Computed values

Task: estimate the r²SCAN+rVV10 result for a neutral tin-on-lead antisite (site 2 of 3) in Pb₃Se₂SnTe₂ (space group P4mm) (32 atoms/cell).
Answer: average displacement of first-nearest-neighbor atoms away from the defect site -0.039 Å and maximum atomic displacement in the host lattice 0.078 Å

Task: estimate the hybrid DFT (HSE06) result for a neutral selenium vacancy defect (site 6 of 6) in Cd₅Se₆Te₂Zn₃ (space group R3m) (48 atoms/cell).
Answer: average displacement of first-nearest-neighbor atoms away from the defect site 0.055 Å and maximum atomic displacement in the host lattice 0.884 Å

Q: What does DFT (r2SCAN) give for a neutral zirconium-on-yttrium antisite in N₃Y₂Zr₂ (space group P-1) (35 atoms/cell)?
A: The average displacement of first-nearest-neighbor atoms away from the defect site is -0.066 Å and the maximum atomic displacement in the host lattice is 0.082 Å.

Task: estimate the DFT (PBEsol) result for a neutral aluminum vacancy defect (3-fold site) in Al₃C₃Er (space group P6₃/mmc) (42 atoms/cell).
Answer: average displacement of first-nearest-neighbor atoms away from the defect site 0.066 Å and maximum atomic displacement in the host lattice 0.108 Å

Task: estimate the hybrid DFT (HSE06) result for a neutral tellurium-on-lead antisite (next to 3 S, 1 Se and 2 Te) in Pb₄S₂SeTe (space group C2) (32 atoms/cell).
Answer: average displacement of first-nearest-neighbor atoms away from the defect site 0.084 Å and maximum atomic displacement in the host lattice 0.642 Å

Task: estimate the DFT (r2SCAN) result for a neutral copper vacancy defect in CaCu₄Mg₈ (space group C2/m) (26 atoms/cell).
Answer: average displacement of first-nearest-neighbor atoms away from the defect site 0.033 Å and maximum atomic displacement in the host lattice 0.110 Å

Task: estimate the DFT (r2SCAN) result for a neutral Mg vacancy (next to 3 Se and 1 Te) in MgCd3Se2Te2 (space group P3m1) (48-atom cell).
Answer: average displacement of first-nearest-neighbor atoms away from the defect site 0.049 Å and maximum atomic displacement in the host lattice 0.299 Å

Q: What does DFT (r2SCAN) give for a neutral antimony vacancy defect (site 2 of 4) in AsGaIn₄Sb₄ (space group R3m) (30 atoms/cell)?
A: The average displacement of first-nearest-neighbor atoms away from the defect site is -0.296 Å and the maximum atomic displacement in the host lattice is 0.532 Å.

Task: estimate the hybrid DFT (HSE06) result for a neutral oxygen vacancy defect (site 2 of 2) in yttrium orthoscandate (space group R3) (30 atoms/cell).
Answer: average displacement of first-nearest-neighbor atoms away from the defect site 0.060 Å and maximum atomic displacement in the host lattice 0.122 Å

Task: estimate the DFT (r2SCAN) result for a neutral cobalt-on-zirconium antisite in Co₇Ge₆Zr₄ (space group Im-3m) (34 atoms/cell).
Answer: average displacement of first-nearest-neighbor atoms away from the defect site -0.083 Å and maximum atomic displacement in the host lattice 0.140 Å

Task: estimate the DFT (r2SCAN) result for a neutral Ni vacancy (site 3 of 3) in Ca2Ni3P4 (space group P-4m2) (36-atom cell).
Answer: average displacement of first-nearest-neighbor atoms away from the defect site 0.094 Å and maximum atomic displacement in the host lattice 0.149 Å

Q: What does DFT (r2SCAN) give for a neutral Sb vacancy (site 1 of 7) in InAl6Sb7 (space group R3m) (42-atom cell)?
A: The average displacement of first-nearest-neighbor atoms away from the defect site is -0.281 Å and the maximum atomic displacement in the host lattice is 0.779 Å.

Task: estimate the DFT (PBEsol) result for a neutral titanium vacancy defect (site 1 of 3) in CoRu₃TaTi₃ (space group P4mm) (32 atoms/cell).
Answer: average displacement of first-nearest-neighbor atoms away from the defect site 0.000 Å and maximum atomic displacement in the host lattice 0.109 Å

Task: estimate the hybrid DFT (HSE06) result for a neutral sulfur-on-selenium antisite in MgS₅SeZn₅ (space group R3m) (48 atoms/cell).
Answer: average displacement of first-nearest-neighbor atoms away from the defect site -0.079 Å and maximum atomic displacement in the host lattice 0.101 Å

Q: What does DFT (r2SCAN) give for a neutral antimony vacancy defect (next to 10 Zr) in MnSb₅Zr₁₀ (space group C2) (32 atoms/cell)?
A: The average displacement of first-nearest-neighbor atoms away from the defect site is -0.063 Å and the maximum atomic displacement in the host lattice is 0.327 Å.

Task: estimate the DFT (r2SCAN) result for a neutral sodium vacancy defect in AcFeH₆Na (space group P3m1) (54 atoms/cell).
Answer: average displacement of first-nearest-neighbor atoms away from the defect site 0.034 Å and maximum atomic displacement in the host lattice 0.082 Å